At the r2SCAN level, tetragonal BeS2Zn (P-4m2, No. 115) shows a calculated least direct gap of 3.64 eV.